Computed values

formula, space group, experiment, method, remark, ΔE_f [eV/atom]
rhombohedral In2TeSe, R3m, -, r²SCAN+rVV10, doubtful: it includes the strain energy of another functional's geometry, -0.52
FeRuP, Amm2, -, MACE-MPA-0 (machine-learned potential), -, -0.42
W3MoO12, P4/mmm, -, GGA-PBEsol, -, -2.13
orthorhombic ZnSn5Se6, Cmm2, -, r²SCAN, -, -0.31
monoclinic LaZrC4, C2/m, -, GGA-PBEsol, -, -0.14
tetragonal HfNbSi2O8, I-4, -, SevenNet-0 (machine-learned potential), -, -2.82
rhombohedral Sn2Pb2CGe3, R3m, -, DFT-LDA, -, 0.53
hexagonal dinickel germanide (Ni2Ge), P6_3/mmc, Ni2Ge (Pnma): formation enthalpy = -110.1 kJ/mol, revPBE, -, -0.26